| formula | system | functional | remark | decadic logarithm of the reactive sticking coefficient at 300 °C in the absence of blocking by the layer |
|---|---|---|---|---|
| MoF6(ads) → MoF5(ads) + F(ads) on Mo(110) at a F precoverage of 10.7 nm⁻² | simulation cell of 1.12 nm² in the surface plane | harmonic transition-state theory on rev-vdW-DF2 | this method missed its lab check on clean surfaces' barriers; the layer has a lower arrangement that the search missed; the layer rearranges into a higher form than its reference, and a lower one may exist; any barrier to entering the layer is left out; DFT didn't follow the whole path; may be too fast, as any rise to the separated fragments isn't counted | 0.0 |